Computed values

gas-phase reaction GaH2(NH2) → GaH + NH3; CCSD(T)//PBE0-D3(BJ) (remark: not checked against measurements); reaction enthalpy at 298 K 109.8 kJ/mol
bare W(110), reaction MoF6 → MoF4* + F* + F* (in which further bonds part too), 1.13 nm² cell, gas at 10 Pa; transition-state theory on rev-vdW-DF2//r²SCAN+rVV10 (remark: this method missed its lab check on sticking probabilities; a higher saddle may lie on the way; a structure isn't fully relaxed; its electronic state is in doubt; other bonds change too; the saddle may be that of another motion; with estimated vibrations); Arrhenius activation energy of the reaction from the adsorbed state (250 °C) 0.01 eV; log10 of the rate constant of the reaction from the adsorbed state in s⁻¹ (250 °C) 12.4; log10 of the reverse rate constant in s⁻¹ (250 °C) -10.3; log10 of the reaction probability per collision (250 °C) 0.0
Cu₂O(100) with 5.6×10¹⁴ cm⁻² bridging OH (copper native oxide model), reaction O-H* + Hf(NO3)4 → O-Hf(NO3)3* + HNO3, surface cell area 1.43 nm²; optB88-vdW//r²SCAN+rVV10 (remark: r2SCAN+rVV10 missed its lab check on barriers); activation barrier (from the adsorbed state) 0.46 eV; transition-state energy (relative to the separated reactants) -1.26 eV
clean Ge(001)-(2×1) apart from the reaction site, reaction BH2* → BH* + H* (decomposition of an adsorbed fragment; the group's H moves to a surface Ge atom that is three or more bonds from its site, and its B atom bonds to a surface Ge atom that is two bonds from its site) at the two atoms of one dimer (Ge-BH2 and Ge-H), 2.56 nm² supercell; r²SCAN+rVV10 (remark: not checked against measurements; the surface rearranged as it relaxed); reaction energy (to the product, at the best site found) 0.01 eV
elementary step C5H6* → C5H5* + H* on the Al/Sc-terminated (111) surface of Al₃Sc; harmonic transition-state theory on rev-vdW-DF2 (remark: this method missed its lab check on barriers); log10 of the forward rate constant in s⁻¹ (200 °C) 11.1; log10 of the forward rate constant in s⁻¹ (300 °C) 11.5; log10 of the forward rate constant in s⁻¹ (400 °C) 11.7; log10 of the backward rate constant in s⁻¹ (300 °C, per site at unit coverages) 2.4; log10 of the reaction probability per collision from the gas (300 °C) 0.0
gaseous TaO2F, name: fluorodioxotantalum; r²SCAN-D4//ωB97X-D3(BJ) (remark: not checked against measurements); vertical ionization energy 10.60 eV; adiabatic ionization energy 10.33 eV; vertical electron affinity 2.59 eV; adiabatic electron affinity 2.67 eV; anion vertical detachment energy 2.90 eV
SiBr₂(ads) → SiBr(ads) + Br(ads) on Si-terminated tetragonal WSi₂(112); r²SCAN+rVV10//rev-vdW-DF2 (remark: not checked against measurements); reaction energy (each species adsorbed separately) -0.34 eV
α-cristobalite SiO₂(101) with 4.9 Q³ silanols/nm², Sn atom (in C4H12N2Sn; bonded to 2 N, and to O of the surface) of the adsorbed product of the step O-Sn(NMe2)3* + H → O-Sn(NMe2)2* + HNMe2 (earlier: Sn(NMe2)4 binds at O-H and loses NMe2 as HNMe2), adsorbed at a surface density of 0.61 × 10¹⁴ per cm²; r²SCAN on r²SCAN+rVV10 geometries (remark: the product may have lower forms); Bader charge of Sn (ground state) 1.45 e; Bader charge of Sn (with the core hole, counting its charge) 1.81 e; local spin moment of Sn (ground state) 0.12 μB; local spin moment of Sn (with the core hole) 0.01 μB; adsorbate's gain of Bader electrons with the core hole (which overstates the charge transfer) 0.18
Si, complex of carbon at an interstitial site and nitrogen at an interstitial site, charge -1, Cs symmetry, local vibrational mode: the highest of 6, mainly a stretch of Si-C; r²SCAN; share of the mode's kinetic energy (on the defect's C) 0.78; share of the mode's kinetic energy (on the defect's N) 0.11; share of the mode's kinetic energy (on a Si 1.77 Å from the defect's C) 0.07; share of the mode's kinetic energy (on a Si 1.77 Å from the defect's N) 0.02; angle of the motion from a ⟨111⟩ direction (for the defect's C) 16 degrees
the reaction Al(CH3)F* → AlF* + CH3* on Mo(321); rev-vdW-DF2 (remark: this method missed its lab check); activation barrier from the adsorbed reactant 0.05 eV
amorphous phase of In-Ga-Zn-O with 4:1:1 cation stoichiometry, O atom (bonded to 2 In and 1 Ga; 3.56 Å from the defect) at an O vacancy holding one H (charge +1; as H on metal; the missing O was bonded to 2 In and 1 Ga; nearest metals In at 2.0 Å, In at 2.2 Å, Ga at 2.9 Å, In at 3.3 Å and In at 3.9 Å); LAK on r²SCAN geometries (remark: such values missed their lab check; a learned potential made the glass; includes a lasting rearrangement of the glass); quadrupole coupling C_Q of ¹⁷O 4.37 MHz
SiCl adsorbed on the Si-precovered (13.0 nm⁻²), Ni/Si-terminated (111) surface of NiSi, supercell area of 1.16 nm²; optB88-vdW//rev-vdW-DF2 (remark: the same calculation in rev-vdW-DF2 missed its lab check on clean surfaces); formation energy (against SiH4(g), HCl(g) and H2(g)) -1.16 eV; change in adsorption energy from the clean surface (positive if weaker) 0.61 eV
a-InGaO (In:Ga = 3:1), O atom (bonded to 2 In and 1 Ga; to 2 In and 2 Ga without the defect; 2.57 Å from the defect) at an O vacancy holding one H (charge -1; as H on metal; the missing O was bonded to 3 In and 1 Ga; nearest metals In at 2.1 Å, Ga at 2.2 Å, In at 2.5 Å, In at 2.7 Å and In at 3.7 Å); LAK on r²SCAN geometries (remark: such values missed their lab check; a learned potential made the glass; it may ionize in a larger cell; metals trap two of the electrons, and in HSE06 such forms are almost never as stable as charge +1); quadrupole coupling C_Q of ¹⁷O 5.15 MHz
low-density a-InGaZnO₄ model with ρ = 5.53 g·cm⁻³, O atom (bonded to 3 Ga; 2.64 Å from the defect) at interstitial H (charge +1; as a hydroxyl; nearest metals Ga at 2.4 Å, In at 2.7 Å, Ga at 2.8 Å, Zn at 2.9 Å and Ga at 2.9 Å); HSE06 on r²SCAN geometries (remark: such values missed their lab check; a learned potential made the glass); quadrupole coupling C_Q of ¹⁷O 4.92 MHz
substrate-free ZrO₂ film 6 cation layers thick, cut parallel to the (-111) plane of the monoclinic P21/c crystal, 2×1 in-plane supercell, unpassivated; r²SCAN on r²SCAN+rVV10 geometries (remark: not checked against measurements); surface energy (mean of both faces) 1.14 J/m²; energy relative to the bulk monoclinic (P21/c) phase 263.0 meV per cation; magnitude of the difference between its faces' vacuum levels 0.00 eV
vapor-phase conversion of MoF₆ and Si₂H₆ into MoHF₅ and SiH₃SiH₂F by exchange of ligands; r²SCAN-D4//ωB97X-D3(BJ) (remark: not checked against measurements); activation enthalpy at 298 K (from separated reactants, singlet path) 87.6 kJ/mol